Simulation summary

Task: estimate the HSE06+D3 result for solid hydrogen peroxide (HO) (+1.6% isotropic strain within the (110) plane).
Answer: (110) out-of-plane strain -0.856 %

Q: What does DFT (PBEsol) give for MnIr3 (P4/mmm) (+1.5% biaxial strain in the (110) plane) (remark: not the ground state)?
A: The (110) out-of-plane strain is -0.683 %.

Q: What does DFT (r2SCAN) give for Pt2Pd3 (#139) (+0.5% isotropic strain within the (110) plane)?
A: The (110) out-of-plane strain is -0.751 %.

Task: estimate the DFT (r2SCAN) result for LaPdZnGe2 (#119) (+1% isotropic strain within the (110) plane).
Answer: (110) out-of-plane strain -0.894 %